Simulation summary

* Cd2MgSe3 [Cmc2_1]: DFT-r2SCAN hydrogenic donor binding energy 31.7 meV, orbit radius of a donor electron in the hydrogenic model 26.5 angstrom, static permittivity ε_s in the screened Coulomb potential of a point charge 8.6
* HfTaGaC [P-3m1]: DFT-r2SCAN shear modulus G 120 GPa, E 293 GPa